DFT results

In2GeSiO7 in Cm, -2% biaxial strain in the (010) plane | DFT (PBEsol) | longest distance from O to its first shell of neighbours 1.767 Å | strain normal to the (010) plane 2.337 %
TiWO5 in Amm2 | DFT (LDA) | longest distance from O to its first shell of neighbours 1.993 Å
cotunnite HfO2 in Pnma, -2.25% biaxial strain in the (100) plane | DFT (r2SCAN) | longest distance from O to its first shell of neighbours 2.295 Å | strain normal to the (100) plane 1.760 %
Ti3SiO8 in C2/m, +1% (001) biaxial strain | DFT (PBEsol) | longest distance from O to its first shell of neighbours 1.980 Å | strain normal to the (001) plane -1.157 %